Calculated properties

Ba4Ir2CuZn (space group P-6m2) by r2SCAN+rVV10 → interband part of Im ε(ω) at a photon energy of 0.5 eV 30, interband part of Im ε(ω) at a photon energy of 0.75 eV 36, interband part of Im ε(ω) at a photon energy of 1 eV 26, interband part of Im ε(ω) at a photon energy of 1.25 eV 14, interband part of Im ε(ω) at a photon energy of 1.5 eV 12, interband part of Im ε(ω) at a photon energy of 2 eV 12
hexagonal Al3BNb5 (space group P63/mcm) by r²SCAN → interband part of Im ε(ω) at a photon energy of 3 eV 14, interband part of Im ε(ω) at a photon energy of 5 eV 9.8
tetragonal Ag2Si2Sr (space group P4/nmm) by r²SCAN → interband part of Im ε(ω) at a photon energy of 3 eV 7.5, interband part of Im ε(ω) at a photon energy of 5 eV 7.0
PdAuAl (space group Cmcm) by r²SCAN → interband part of Im ε(ω) at a photon energy of 0.5 eV 32, interband part of Im ε(ω) at a photon energy of 0.75 eV 26, interband part of Im ε(ω) at a photon energy of 1 eV 24, interband part of Im ε(ω) at a photon energy of 1.25 eV 18, interband part of Im ε(ω) at a photon energy of 1.5 eV 14, interband part of Im ε(ω) at a photon energy of 2 eV 5.5
NiB (space group Cmcm) by r²SCAN → interband part of Im ε(ω) at a photon energy of 3 eV 11, interband part of Im ε(ω) at a photon energy of 5 eV 7.7
orthorhombic In3Rh (space group Cmcm) by r²SCAN → interband part of Im ε(ω) at a photon energy of 0.5 eV 41, interband part of Im ε(ω) at a photon energy of 0.75 eV 47, interband part of Im ε(ω) at a photon energy of 1 eV 36, interband part of Im ε(ω) at a photon energy of 1.25 eV 29, interband part of Im ε(ω) at a photon energy of 1.5 eV 31, interband part of Im ε(ω) at a photon energy of 2 eV 21
HfZrAl2 (space group Amm2) by r²SCAN → interband part of Im ε(ω) at a photon energy of 0.5 eV 25, interband part of Im ε(ω) at a photon energy of 0.75 eV 25, interband part of Im ε(ω) at a photon energy of 1 eV 22, interband part of Im ε(ω) at a photon energy of 1.25 eV 18, interband part of Im ε(ω) at a photon energy of 1.5 eV 17, interband part of Im ε(ω) at a photon energy of 2 eV 16
orthorhombic RhScSi2 (space group Pnma) by r²SCAN → interband part of Im ε(ω) at a photon energy of 0.5 eV 24, interband part of Im ε(ω) at a photon energy of 0.75 eV 17, interband part of Im ε(ω) at a photon energy of 1 eV 21, interband part of Im ε(ω) at a photon energy of 1.25 eV 16, interband part of Im ε(ω) at a photon energy of 1.5 eV 17, interband part of Im ε(ω) at a photon energy of 2 eV 21
orthorhombic AuPd5Y6 (space group Immm) by r²SCAN → interband part of Im ε(ω) at a photon energy of 0.5 eV 13, interband part of Im ε(ω) at a photon energy of 0.75 eV 5.7, interband part of Im ε(ω) at a photon energy of 1 eV 4.6, interband part of Im ε(ω) at a photon energy of 1.25 eV 6.4, interband part of Im ε(ω) at a photon energy of 1.5 eV 9.9, interband part of Im ε(ω) at a photon energy of 2 eV 8.0
BaNiSn2 (space group Cmmm) by r²SCAN → interband part of Im ε(ω) at a photon energy of 3 eV 9.0, interband part of Im ε(ω) at a photon energy of 5 eV 6.7
monoclinic AgCa4In (space group P21/m) by r²SCAN → interband part of Im ε(ω) at a photon energy of 3 eV 3.9, interband part of Im ε(ω) at a photon energy of 5 eV 3.8
tetragonal Mo4Rh5Zn (space group P4/mmm) by r²SCAN → interband part of Im ε(ω) at a photon energy of 0.5 eV 52, interband part of Im ε(ω) at a photon energy of 0.75 eV 34, interband part of Im ε(ω) at a photon energy of 1 eV 41, interband part of Im ε(ω) at a photon energy of 1.25 eV 45, interband part of Im ε(ω) at a photon energy of 1.5 eV 49, interband part of Im ε(ω) at a photon energy of 2 eV 41
orthorhombic Al3Ge2Ni5 (space group Cmcm) by r²SCAN → interband part of Im ε(ω) at a photon energy of 3 eV 11, interband part of Im ε(ω) at a photon energy of 5 eV 13
tetragonal Ag6BaGa2 (space group P4/mmm) by r²SCAN → interband part of Im ε(ω) at a photon energy of 3 eV 5.5, interband part of Im ε(ω) at a photon energy of 5 eV 4.0
orthorhombic NbSiW (space group Pnma) by r²SCAN → interband part of Im ε(ω) at a photon energy of 3 eV 18, interband part of Im ε(ω) at a photon energy of 5 eV 11
rhombohedral BaSr2 (space group R-3m) by r²SCAN → interband part of Im ε(ω) at a photon energy of 0.5 eV 42, interband part of Im ε(ω) at a photon energy of 0.75 eV 27, interband part of Im ε(ω) at a photon energy of 1 eV 18, interband part of Im ε(ω) at a photon energy of 1.25 eV 15, interband part of Im ε(ω) at a photon energy of 1.5 eV 15, interband part of Im ε(ω) at a photon energy of 2 eV 8.7